Computed values

Crystal & System & Theory & Remark & Result \\
\hline
Ni transport along the (10$\bar{1}$2)/[1$\bar{2}$10] symmetric tilt grain boundary in hexagonal close-packed Ru & - & DFT-PBEsol & the same calculation in r2SCAN missed its lab check; may depend on the cell's width & activation energy in the easiest direction minus the bulk's -0.96 eV; activation energy in the easiest direction minus the bulk's, plus the segregation energy -1.55 eV \\
P-4m2 Si$_3$Ge with 1.9×10²⁰ Sb atoms/cm³ occupying 0.521% of the Si positions & ordered alloy host, neutral dopants in a periodic supercell, site with 2 Si and 2 Ge neighbors, lattice fixed at undoped r2SCAN values, C$_{2v}$ site, without spin-orbit coupling & TASK on r²SCAN geometries & not checked against measurements; another form is close in energy, and other methods may prefer it & Fermi level above the conduction band edge (undoped host with as many electrons in rigid bands) 0.267 eV; density of states at the Fermi level (undoped host with as many electrons in rigid bands) 1.8e+21 per eV per cm³ \\
Si dangling bond back-bonded to three Si atoms near the Si$_2$N$_2$O/Si(001) interface & 1.0 Å into the Si from interface 2, total charge 0, reaction: Si• + HF → Si-F + H & DFT-HSE06 & one path at one site in one model; an end point may not be fully relaxed; not checked against measurements & reaction energy from separated reactants to separated products 0.61 eV \\
MoO$_2$Cl$_2$* → MoO$_2$Cl* + Cl* step on Si-terminated t-MoSi$_2$(112) at a N(CH$_3$)$_2$ precoverage of 4.0 nm⁻² & surface cell area 1.24 nm² & r²SCAN+rVV10//rev-vdW-DF2 & the same calculation in rev-vdW-DF2 missed its lab check on clean surfaces' barriers; the surface itself rearranges; it may split as it lands; the saddle has no imaginary mode on a rigid slab & activation barrier from the adsorbed reactant 0.25 eV \\
gas-phase dissociative electron attachment e⁻ + AsH(NEtMe)2 → AsH(NEtMe) + NEtMe⁻ & - & r²SCAN-D4//ωB97X-D3(BJ) & not checked against measurements & thermochemical threshold energy at 0 K 1.47 eV \\
intermediate of the gas-phase protolysis Ti(CH3)2Cp2 + HI → Ti(CH3)2CpI + CpH & spin singlet, having only the reactant's Ti-C and the product's H-C among the reacting bonds & PW6B95-D3(BJ)//ωB97X-D3(BJ) & not checked against measurements & enthalpy at 298 K relative to the separated reactants 96.9 kJ/mol \\
rock-salt MgO supercell with 4 of its 16 Mg atoms replaced by Zn & one quasi-random cell, stress-free, space group Fmm2, pseudocubic axes a ≤ b ≤ c, single domain at 0 K and fixed strain & DFT-PBEsol & the same calculation in r2SCAN+rVV10 missed its lab check; r2SCAN+rVV10 misses the rise in permittivity seen in real (Be,Mg)O films & mean static permittivity 12.8; static permittivity along a 12.8; static permittivity along b 12.8; static permittivity along c 12.8 \\
polar-oriented Al$_{0.25}$Ga$_{0.75}$N with Si$_3$N$_4$ overlayers & Al atom (bonded to 4 N at 1.80 to 2.00 Å; 1.8 Å from the defect's centre; 1.3 Å into the Al0.25Ga0.75N from the interface at the N face (000-1) of Al0.25Ga0.75N) at an N dangling bond (backed by two Al and one Ga) (charge -1; 0.9 Å into the Al0.25Ga0.75N from the interface at the N face (000-1) of Al0.25Ga0.75N) in a stack & DFT-HSE06 & one small model of the interface & intrinsic-atomic-orbital (IAO) charge of Al (ground state) 1.09 e \\
a free-standing (111) film of 6 cation layers cut from polar orthorhombic (Pca21) ZrO2 & polar axis c, with 1 × (OH⁻ added on the positive face and H⁺ added on the negative face), doped with 1 Ti for Zr per 46 Å² cell, dopants in the outermost cation layer at the polarization's negative face & r²SCAN+rVV10 & not checked against measurements; sensitive to the arrangement of H & change on doping in the vacuum-level step (polarization's positive face minus polarization's negative face) -0.12 eV \\
non-crystalline TiSi$_2$O$_6$ & reaction Ti-O + NH3 → Ti-NH2 + H-O of one molecule with one Ti-O bond, attack at Ti with 4 O nearest neighbors, breaking a typical 1.79 Å bond to O, which has 1 Si and 1 Ti as neighbors and a bond angle of 129° & PBE0-D3(BJ) on r²SCAN+rVV10 geometries & the same calculation in r2SCAN+rVV10 missed its lab check on reaction energies; a learned potential made the glass; other bonds change too; the search is unsure in glasses with a metal; the attacked bond doesn't fully break & reaction energy (from the free gas and the empty glass, negative if favourable) 0.32 eV \\
a-SiO$_2$ surface with an areal OH density of 4.1 × 10¹⁴ cm⁻² & reaction O-H* + SiH3Cl → O-SiH3* + HCl (first ligand exchange), 1.45 nm² supercell & rev-vdW-DF2//r²SCAN+rVV10 & not checked against measurements; one patch of a glass that a learned potential made & adsorption energy before reaction (negative if bound) -0.55 eV; reaction energy (from the separated reactants to the separated products) -0.07 eV; reaction energy (from the separated reactants to the separated products, at the best site found) -0.21 eV; reaction energy (from the separated reactants to the adsorbed products, before desorption) -0.48 eV; desorption energy of the gaseous product 0.41 eV \\
NH/TiN(111) (1 ML, bulk-continuation N sites) & C atom (in C8H24N4Ta; bonded to 3 H and N; one of 8 alike) of the adsorbed product of the step N-H* + Ta(NMe2)5 → N-Ta(NMe2)4* + HNMe2, surface coverage 1.08 nm⁻² & RPBE ΔSCF on r²SCAN+rVV10 geometries & its lab check passed, but had no case like this; an idealized termination; the product may have lower forms; the hole is probably overscreened in this small cell & core-level C 1s binding energy (from the Fermi level, calibrated to one measured line) 286.16 eV \\
aqueous-phase Ga–N bond scission by HF + H$_3$O⁺ in the GaN model cluster GaF$_2$(H$_2$O)-NHGa(OH)$_2$(H$_2$O) & 3 additional explicit water molecules, 1 M preassociated etchant, incoming ligand binds to the metal first & PBE0-D3(BJ)/SMD//B3LYP-D4 & this method missed its lab check; the metal has fewer neighbors than in many solids, so may react far more easily than its film; the metal may hold too few waters; ωB97M-V's barriers on metals are below measured ones; forms with a further bridge, which can be much lower, were left out & Gibbs energy barrier at 25 °C (largest rise from the reactants or any minimum reached first) 66.8 kJ/mol; log10 of the Eyring rate per bond in s⁻¹ (25 °C, 1 mol/L of preassociated etchant) 1.1 \\
amorphous ternary oxide containing gallium and zinc in a mole ratio of 1 to 1 & Ga atom (neighbours O at 1.86, 1.88 and 1.89 Å; H at 1.56 Å; nearest metal Ga at 3.03 Å; 1.56 Å from the defect) at an O vacancy holding one H (charge -1; as H on metal; the missing O was bonded to 2 Ga and 1 Zn; nearest metals Ga at 1.7 Å, Ga at 2.0 Å, Zn at 2.2 Å, Ga at 3.6 Å and Ga at 3.6 Å) & HSE06 ΔSCF on r²SCAN geometries & not checked against measurements; a learned potential made the glass; metals trap two of the electrons; without the cell's charged background, about 0.2 eV higher per unit of positive charge & core-level Ga 2p binding-energy shift (relative to its element's mean in the defect-free film) -0.25 eV \\
amorphous ternary oxide containing gallium and zinc in a mole ratio of 1 to 5 & O atom (of a hydroxyl; neighbours Ga at 1.93 Å (which has 4 O), Zn at 2.13 Å (4 O), Zn at 2.19 Å (4 O); H at 0.993 Å; 0.99 Å from the defect) at interstitial H (charge +1; as a hydroxyl; nearest metals Zn at 2.4 Å, Ga at 2.5 Å, Zn at 2.6 Å, Ga at 2.6 Å and Zn at 2.8 Å) & r²SCAN with a full core hole & such values missed their lab check; a learned potential made the glass & shift of the onset of the O K-edge absorption (relative to the same atom without the defect) 2.08 eV; shift of the centroid of the O K-edge absorption (relative to the same atom without the defect) 0.76 eV \\
parallel-aligned MgBr$_2$ homobilayer with AbC/AbC registry & stacking listed bottom to top, anions in uppercase & HSE06 on r²SCAN+rVV10 geometries & not checked against measurements & valence band maximum relative to the vacuum above (at Γ) -8.162 eV; share of the valence band maximum on layer 1 from the bottom 50 %; share of the valence band maximum on layer 2 from the bottom 50 %; conduction band minimum relative to the vacuum above (at Γ) -2.246 eV; share of the conduction band minimum on layer 1 from the bottom 50 %; share of the conduction band minimum on layer 2 from the bottom 50 % \\